Computed values

Ba4InSn3 intermetallic (#25) / r2SCAN meta-GGA / Im ε_inter at ħω = 0.5 eV: 6.8 / Im ε_inter at ħω = 0.75 eV: 12 / Im ε_inter at ħω = 1 eV: 7.4 / Im ε_inter at ħω = 1.25 eV: 7.9 / Im ε_inter at ħω = 1.5 eV: 9.9 / Im ε_inter at ħω = 2 eV: 15
WRh2Pt intermetallic (#139) / r2SCAN meta-GGA / Im ε_inter at ħω = 0.5 eV: 111 / Im ε_inter at ħω = 0.75 eV: 54 / Im ε_inter at ħω = 1 eV: 45 / Im ε_inter at ħω = 1.25 eV: 35 / Im ε_inter at ħω = 1.5 eV: 35 / Im ε_inter at ħω = 2 eV: 40
niobium platinum antimonide Nb6PtSb (#200) / r2SCAN meta-GGA / Im ε_inter at ħω = 3 eV: 19 / Im ε_inter at ħω = 5 eV: 10
Zr2Te3 (C2/m) / r2SCAN+rVV10 / Im ε_inter at ħω = 3 eV: 8.5 / Im ε_inter at ħω = 5 eV: 8.7
Sc2Ni2Cu intermetallic (#71) / r2SCAN meta-GGA / Im ε_inter at ħω = 3 eV: 13 / Im ε_inter at ħω = 5 eV: 6.7
yttrium iridium gold silicide Y2Ir3AuSi4 (#115) / r2SCAN meta-GGA / Im ε_inter at ħω = 0.5 eV: 62 / Im ε_inter at ħω = 0.75 eV: 56 / Im ε_inter at ħω = 1 eV: 36 / Im ε_inter at ħω = 1.25 eV: 29 / Im ε_inter at ħω = 1.5 eV: 19 / Im ε_inter at ħω = 2 eV: 12
Zr4Ir2In5 intermetallic (#10) / r2SCAN meta-GGA / Im ε_inter at ħω = 0.5 eV: 56 / Im ε_inter at ħω = 0.75 eV: 44 / Im ε_inter at ħω = 1 eV: 40 / Im ε_inter at ħω = 1.25 eV: 34 / Im ε_inter at ħω = 1.5 eV: 29 / Im ε_inter at ħω = 2 eV: 22
lanthanum ruthenium silicide La2Ru5Si4 (#69) / r2SCAN meta-GGA / Im ε_inter at ħω = 0.5 eV: 27 / Im ε_inter at ħω = 0.75 eV: 33 / Im ε_inter at ħω = 1 eV: 30 / Im ε_inter at ħω = 1.25 eV: 27 / Im ε_inter at ħω = 1.5 eV: 24 / Im ε_inter at ħω = 2 eV: 18